Calculated properties

4H-SiC, (As_Si + P_Si) complex, in its lowest form at each charge | DFT-r2SCAN (remark: the pair may not be bound; not checked against measurements) | lowest principal value of the elastic dipole (positive if it expands the crystal) (charge +2, Fermi level at the valence band top) -5.7 eV | middle principal value of the elastic dipole (positive if it expands the crystal) (charge +2, Fermi level at the valence band top) 2.6 eV | highest principal value of the elastic dipole (positive if it expands the crystal) (charge +2, Fermi level at the valence band top) 2.9 eV
monoclinic ZrO₂ in P2₁/c, no. 14, (N_O + Sc_Zr) complex, in its lowest form at each charge | DFT-HSE06 (remark: the spin is unsure; not checked against measurements) | lowest principal value of the elastic dipole (positive if it expands the crystal) (charge +2, Fermi level at the valence band top) -3.7 eV | middle principal value of the elastic dipole (positive if it expands the crystal) (charge +2, Fermi level at the valence band top) 0.7 eV | highest principal value of the elastic dipole (positive if it expands the crystal) (charge +2, Fermi level at the valence band top) 9.3 eV
HfO2 in Pca21, F on O's site next to Y on Hf's site, in its lowest form at each charge | DFT-r2SCAN (remark: the supercell may bias an open shell's anisotropy; not checked against measurements) | lowest principal value of the elastic dipole (positive if it expands the crystal) (charge +1, Fermi level at the valence band top) 6.7 eV | middle principal value of the elastic dipole (positive if it expands the crystal) (charge +1, Fermi level at the valence band top) 9.0 eV | highest principal value of the elastic dipole (positive if it expands the crystal) (charge +1, Fermi level at the valence band top) 15.4 eV